compound & system & theory & remark & result \\
\hline
O at a subsurface interstitial site of Si-terminated MnP-structured RhSi(011) & axes b < a < c, the most weakly bound atom of an adsorbed layer of 10.1 O atoms/nm² (8 per cell), with the others left on the surface, most stable site up to 2.15 Å deep & rev-vdW-DF2 & the layer reconstructs the surface, and other reconstructions may be lower; a whole plane shifted sideways, so it may depend on the slab's size; metastable, as a structure with a displaced host atom lies lower & lowest of the three O normal-mode frequencies in a rigid host 262 cm⁻¹; vibrational wavenumber of O in the frozen host (intermediate mode of three) 418 cm⁻¹; highest of the three O normal-mode frequencies in a rigid host 691 cm⁻¹ \\
transition state for diffusion of O into the Al-terminated θ-CuAl2(001) surface & the most weakly bound atom of an adsorbed layer of 5.5 O atoms/nm² (4 per cell), with the others left on the surface, between its most stable site up to 2.15 Å deep and that 2.15 to 5 Å deep & rev-vdW-DF2 & - & lower frequency of the two O modes orthogonal to the reaction coordinate in a rigid host 267 cm⁻¹; upper transverse-mode frequency of oxygen in the rigid-lattice approximation 559 cm⁻¹ \\